Calculated properties

Crystal  Symmetry  Case  Theory  Remark  Result
polar-oriented GaN with SiO₂ overlayers  -  O atom (bonded to 3 Ga at 1.91 to 1.95 Å; 0.3 Å from the defect's centre; 1.4 Å into the GaN from the interface at the Ga face (0001) of GaN) at an N vacancy (charge -1; 1.3 Å into the GaN from the interface at the Ga face (0001) of GaN) in a stack  r²SCAN ΔSCF on HSE06 geometries  atoms' shifts narrowly missed their lab check; one small model of the interface; atoms move off their sites; includes this model's interface dipole  O 1s core-level shift with respect to the mean binding energy in the interior of a-SiO₂ without the defect -1.10 eV
aminated monoclinic HfO₂(001) with 3.8 × 10¹⁴ cm⁻² bridging NH₂ and 3.8 × 10¹⁴ cm⁻² bridging OH  -  O atom (bonded to H and C, and to Hf of the surface; accepting an H bond from N, donating an H bond to O) of intact adsorbed MeOH, coverage 0.95 × 10¹⁴ cm⁻²  HSE06 ΔSCF on r²SCAN+rVV10 geometries  not checked against measurements; the surface is metastable, as it has a lower form  O 1s CLS (ref. O bonded to H and C in MeOH gas) -0.94 eV
amorphous gallium zinc oxide with an atomic Ga:Zn ratio of 5:1  -  O atom (of a hydroxyl; neighbours Ga at 1.86 Å (which has 4 O), Ga at 1.89 Å (4 O); H at 1.001 Å; 1.0 Å from the defect) at an O vacancy holding two H (charge +2; as one H on metal and a hydroxyl; the missing O was bonded to 3 Ga; nearest metals Ga at 1.6 Å, Ga at 2.6 Å, Ga at 3.0 Å, Ga at 3.3 Å and Ga at 3.3 Å)  r²SCAN ΔSCF  a learned potential made the glass; without the cell's charged background, about 0.2 eV higher per unit of positive charge  O 1s core-level binding energy shift relative to the O average in the defect-free film 1.65 eV
chlorinated rutile TiO2(110), with 2.6 terminal Cl and 2.6 bridging Cl per nm²  -  O atom (bonded to H and C, and to Ti of the surface; donating an H bond to Cl) of intact adsorbed MeOH, coverage 0.87 × 10¹⁴ cm⁻²  r²SCAN ΔSCF on r²SCAN+rVV10 geometries  not checked against measurements  O 1s CLS (ref. O bonded to H and C in MeOH gas) 0.26 eV; initial-state part of the O 1s shift (relative to O bonded to H and C in gaseous MeOH) 2.79 eV; final-state (screening) part of the O 1s shift (relative to O bonded to H and C in gaseous MeOH) -2.53 eV
amorphous ZrO2 on amorphous Al2O3  -  O atom (bonded to 3 Zr at 2.05 to 2.11 Å; 3.4 Å from the defect's centre; 4.9 Å into the amorphous ZrO2 from the interface) at interstitial H (charge +1; 4.1 Å into the amorphous ZrO2 from the interface) in a stack  PBEsol ΔSCF on HSE06 geometries  atoms' shifts narrowly missed their lab check; one small model of the interface  O 1s core-level shift relative to the same atom in the defect-free structure 0.15 eV; O 1s initial-state shift referenced to the same atom without the defect 0.13 eV; screening part of the defect-induced O 1s core-level shift (same atom, with vs. without the defect) 0.02 eV
clean β-Si₃N₄(10-10) surface  -  O atom (in C5H7O2; bonded to C, and to Si of the surface; one of 2 alike) of reacted acetylacetone (enol) (split into C5H7O2 (on Si) and H (on N)), coverage 0.76 × 10¹⁴ cm⁻²  PBEsol ΔSCF on r²SCAN+rVV10 geometries  not checked against measurements; other products may be lower; less sure, as electrons probably drifted into a level that the hole pulls down  ΔBE(O 1s) relative to gas-phase acacH (O bonded to C) 1.60 eV
Si(111):H with a single H on every topmost Si atom  -  O atom (in C3H7O; bonded to C, and to Si of the surface) of reacted acetone (turned into C3H7O (with H from the slab, on Si)), coverage 0.87 × 10¹⁴ cm⁻²  PBEsol ΔSCF on r²SCAN+rVV10 geometries  not checked against measurements; other products may be lower  core-level O 1s binding-energy shift (relative to O bonded to C in gaseous acetone) -1.72 eV
α-Al2O3  R-3c  interstitial Pt, charge +4, atom: O with 4 Al at 1.92 to 2.15 Å and 1 Pt at 1.98 Å, 2.0 Å from the defect  r²SCAN ΔSCF  such values missed their lab check; metastable, as the same atoms form a lower defect  change in oxygen 1s binding energy from its perfect-crystal value 2.76 eV; initial-state O 1s binding-energy shift with respect to the pristine crystal 3.58 eV; final-state relaxation contribution to the O 1s BE shift from the perfect-lattice value -0.82 eV
amorphous HfO2 on amorphous In3GaZn2O8  -  O atom (bonded to 1 Ga at 1.94 Å, 2 In at 2.20 to 2.24 Å and 1 Hf at 2.37 Å; 4.3 Å from the defect's centre; 1.1 Å into the amorphous In3GaZn2O8 from the interface) at an O vacancy (charge +2; 0.5 Å into the amorphous In3GaZn2O8 from the interface) in a stack  PBEsol ΔSCF on HSE06 geometries  atoms' shifts narrowly missed their lab check; one small model of the interface; includes a wider rearrangement of the stack  O 1s core-level shift with respect to the mean binding energy in the interior of a-In₃GaZn₂O₈ without the defect 0.60 eV; initial-state component of the O 1s binding-energy shift, referenced to the average peak position inside the pristine a-In₃GaZn₂O₈ 0.72 eV; final-state relaxation component of the oxygen 1s photoemission shift from the average line inside the amorphous In₃GaZn₂O₈ before the defect is introduced -0.12 eV
monoclinic ZrO₂  No. 14  hafnium-for-zirconium substitution next to a calcium-for-zirconium substitution (HfZr–CaZr), charge -2, atom: O with 2 Zr at 2.11 to 2.19 Å, 1 Hf at 2.14 Å and 1 Ca at 2.29 Å, 2.1 Å from the defect  HSE06 ΔSCF on r²SCAN geometries  such values missed their lab check  O 1s core-level shift relative to the same site in the perfect crystal -0.66 eV; O 1s core-level shift with respect to the site-averaged pristine bulk value -0.41 eV
amorphous In-Ga-Zn oxide (In:Ga:Zn = 4:1:1)  -  O atom (of a hydroxyl; neighbours Ga at 1.91 Å (which has 4 O), In at 2.28 Å (5 O), In at 2.61 Å (6 O); H at 0.970 Å; 0.97 Å from the defect) at interstitial H (charge -1; as a hydroxyl; nearest metals Ga at 2.4 Å, In at 2.7 Å, In at 2.7 Å, In at 2.9 Å and In at 3.1 Å)  r²SCAN ΔSCF  a learned potential made the glass; metals trap two of the electrons, and in HSE06 such forms are almost never as stable as charge +1; includes a lasting rearrangement of the glass; without the cell's charged background, about 0.2 eV higher per unit of positive charge  O 1s core-level binding energy shift relative to the O average in the defect-free film 2.72 eV
bare Cu2O(111)  -  O atom (bonded to H and C) of intact adsorbed HCOOH, coverage 0.81 per nm²  r²SCAN ΔSCF on r²SCAN+rVV10 geometries  not checked against measurements; another termination may be more stable; the surface is metastable, as it has a lower form; partly dissociated, with a bond stretched by over 18%; includes a rearrangement of the slab; less sure, as electrons probably drifted into a level that the hole pulls down  ΔE_B(O 1s) referenced to gas-phase HCOOH (O bonded to H and C) -2.85 eV; ΔE_final O 1s vs. O bonded to H and C in HCOOH vapour -2.53 eV
HfO₂/SiO₂ on Si₀.₇₅Ge₀.₂₅(001) pseudomorphically strained to Si  -  O atom (bonded to 2 Si at 1.62 Å with an angle of 147°; 3.4 Å from the defect's centre; 2.5 Å into the amorphous SiO2 from the Si0.75Ge0.25/SiO2 interface at the channel's upper face) at a Si dangling bond (backed by one Ge, one O and one Si) with added CH3 (charge 0; 0.2 Å into the amorphous SiO2 from the Si0.75Ge0.25/SiO2 interface at the channel's upper face) in a stack  PBEsol ΔSCF on HSE06 geometries  atoms' shifts narrowly missed their lab check; one small model of the interface; the alloy is an ordered stand-in  O 1s core-level shift relative to the same atom in the defect-free structure 0.01 eV; O 1s initial-state shift referenced to the same atom without the defect 0.08 eV; screening part of the defect-induced O 1s core-level shift (same atom, with vs. without the defect) -0.07 eV